{"formula": "double perovskite Ba2ScTaO6", "sg": "Fm-3m", "xc": "DFT-r2SCAN", "formation enthalpy [eV atom⁻¹]": -3.5}
{"formula": "monoclinic Cs2Co3F12", "sg": "C2/m", "xc": "r²SCAN+U", "formation enthalpy [eV atom⁻¹]": -2.3}
{"formula": "rhombohedral KLaF4", "sg": "R-3m", "xc": "vdW-DF3-opt2", "volume [Å³ per atom]": 18}
{"formula": "tetragonal CuMg2AlSe4", "sg": "I-42m", "xc": "DFT-HSE06", "formation enthalpy [eV atom⁻¹]": -1.1}
{"formula": "trigonal Ba3Al2Si4", "sg": "P-3m1", "xc": "DFT-r2SCAN", "K0 [GPa]": 52}
{"formula": "orthorhombic MnBrCl", "sg": "Pmn2_1", "xc": "r²SCAN+U+rVV10", "maximum altermagnetic spin splitting [eV]": 0.26, "average AM spin splitting [eV]": 0.059, "E(lowest non-altermagnetic order) − E(lowest altermagnetic order) [meV per magnetic atom]": 12.3}
{"formula": "tetragonal Lu2Ni3P4", "sg": "P-4m2", "xc": "DFT-r2SCAN", "theoretical density [g cm⁻³]": 8.25, "signed distance to the hull of all other phases (positive above) [meV/atom]": 14, "cohesive energy [eV atom⁻¹]": 5.09, "electronic density of states at the Fermi level N(EF) [per eV per atom]": 0.29}
{"formula": "K3Nb3O6(BO3)2", "sg": "P31m", "xc": "DFT-r2SCAN", "rigidity modulus [GPa]": 49, "elastic modulus [GPa]": 130}
{"formula": "antifluorite K2Se", "case": "start: r²SCAN", "xc": "G0W0 from r²SCAN", "smallest direct quasiparticle gap from G0W0 on top of r2SCAN [eV]": 4.19, "ΔEg (direct minus fundamental, G0W0 from r²SCAN) [eV]": 0.09}
{"formula": "orthorhombic NaCa2Pt2", "sg": "Immm", "xc": "DFT-r2SCAN", "volume [Å³ per atom]": 23}
{"formula": "tetragonal ScFeC", "sg": "P4_2/mmc", "xc": "DFT-r2SCAN", "theoretical density [g cm⁻³]": 4.62, "signed distance to the hull of all other phases (positive above) [meV/atom]": 110, "cohesive energy [eV atom⁻¹]": 5.73, "electronic density of states at the Fermi level N(EF) [per eV per atom]": 0.47}
{"formula": "tetragonal KReO4", "sg": "I4_1/a", "observed": "formation enthalpy -1097 kJ/mol (298 K)", "xc": "DFT-r2SCAN", "formation enthalpy [eV atom⁻¹]": -2.1}